HCOO adsorbed on Ru(0001) with an O precoverage of 9.8 nm⁻², A = 1.02 nm² by RPBE//rev-vdW-DF2 (remark: the same calculation in rev-vdW-DF2 missed its lab check on clean surfaces) => formation energy (against H2O(g), CH4(g) and H2(g)) 1.93 eV, change in adsorption energy from the clean surface (positive if weaker) 0.37 eV
interstitial O near the a-HfO$_{2}$/a-In$_{2}$O$_{3}$ interface, 2.9 Å into the amorphous In2O3 from interface 2, bonded to 1 Hf + 2 In at charge +1, bonded to 4 In at charge -2, Fermi level at the VBM of amorphous In2O3, against O2 molecules by hybrid DFT (HSE06) (remark: one site in one model; the defect moves or rebonds away from this site; not checked against measurements) => formation energy (charge 0) 0.61 eV
HCO adsorbate on Rh(211) precovered with ethylcyclopentadienyl at an areal density of 1.7 nm⁻², A = 1.78 nm² by optB88-vdW//rev-vdW-DF2 (remark: the same calculation in rev-vdW-DF2 missed its lab check on clean surfaces) => formation energy (against CH4(g), H2O(g) and H2(g)) 0.91 eV
SiH$_{3}$ on Si-terminated NbSi$_{2}$(10$\bar{1}$2) with 16.9 Nb atoms per nm² preadsorbed, A = 1.53 nm² by RPBE//rev-vdW-DF2 (remark: the same calculation in rev-vdW-DF2 missed its lab check on clean surfaces; the surface itself rearranges; the layer rearranges into a lower form than its reference; an adsorbed state may be short-lived; the layer is metastable) => formation energy (against SiH4(g) and H2(g)) -1.74 eV, change in adsorption energy from the clean surface (positive if weaker) -1.34 eV
RuSi (ruthenium monosilicide) (space group Pm$\bar{3}$m), Vac$_{Si}^{0}$ by optB86b-vdW on r2SCAN geometries (remark: not checked against measurements) => formation energy (against bulk Si) 0.60 eV
CF$_{2}$C(O)CHC(CF$_{3}$)O on Al/Cu-terminated η2-CuAl(001) (axis setting b < c < a) by r2SCAN+rVV10//rev-vdW-DF2 (remark: the same calculation in rev-vdW-DF2 missed its lab check; some starts fell apart, so it may be short-lived) => formation energy (against H2O(g), CH4(g), HF(g) and H2(g)) 7.46 eV
HCOO on the Ir(111) surface at a hexafluoroacetylacetonate precoverage of 1.9 nm⁻², 1.61 nm² cell, hfac: hexafluoroacetylacetonate by optB88-vdW//rev-vdW-DF2 (remark: the same calculation in rev-vdW-DF2 missed its lab check on clean surfaces) => formation energy (against H2O(g), CH4(g) and H2(g)) 0.91 eV
one C atom replacing Si in the vicinity of the SiO$_{2}$/4H-SiC(11$\bar{2}$0) interface, 0.6 Å into the amorphous SiO2 from interface 2, at a site bonded to 1 C + 3 O, Fermi level at the VBM of 4H-SiC, against graphite and Si by DFT (r2SCAN) (remark: one site in one model; involves a charge that breaks a bond of the interface's own; its depth differs with its charge; not checked against measurements) => formation energy (charge -2) 9.87 eV
Ga vacancy near the SiO$_{2}$ interface on both polar faces of Al$_{0.25}$Ga$_{0.75}$N, 3.9 Å into the Al0.25Ga0.75N from interface 2, the N face, (000-1), of Al0.25Ga0.75N against SiO2, at a site bonded to 4 N, Fermi level at the VBM of Al0.25Ga0.75N, against α-Ga by hybrid DFT (HSE06) (remark: one site in one model; a hybrid's energy for a metal is a doubtful reference; not checked against measurements) => formation energy (charge 0) 7.81 eV, formation energy (charge -1) 9.28 eV
adsorbed CH$_{3}$C(O)$_{2}$CHC(CH$_{3}$)O on Pt(111) by r2SCAN+rVV10//rev-vdW-DF2 (remark: the same calculation in rev-vdW-DF2 missed its lab check) => formation energy (against CH4(g), H2O(g) and H2(g)) 6.46 eV
an O vacancy in amorphous Ga-Zn oxide (Ga:Zn = 1:5), mean over 8 sites with 1 Ga + 2 Zn around the O site, Fermi level at the conduction band minimum, against ½O2 by hybrid DFT (HSE06) (remark: a learned potential made the glass; not checked against measurements) => formation energy (charge +2) 4.02 eV
SiH3 adsorbed on Si-terminated CoSi2(111) precovered with 9.0 Cl per nm², 1.12 nm² cell by rev-vdW-DF2 (remark: this method missed its lab check on clean surfaces; the layer rearranges into a higher form than its reference, and a lower one may exist; may include a further rebuilding of the surface) => formation energy (against SiH4(g) and H2(g)) 0.46 eV, change in adsorption energy from the clean surface (positive if weaker) 1.34 eV